amorphous InGaZnO4, In atom (neighbours O at 2.13, 2.24, 2.27, 2.28 and 2.43 Å; nearest metal Ga at 2.98 Å; 2.12 Å from the defect) with the most spin in its sphere at an O vacancy (charge +1; the missing O was bonded to 1 In, 1 Ga and 1 Zn; nearest metals Ga at 1.8 Å, In at 2.1 Å, Zn at 2.7 Å, Zn at 3.0 Å and Ga at 3.4 Å); r²SCAN (remark: a learned potential made the glass; this form is never the stable one in HSE06); net s spin on the atom (in its PAW sphere) 0.082 electrons; net p spin on the atom (in its PAW sphere) 0.058 electrons; net d spin on the atom (in its PAW sphere) 0.010 electrons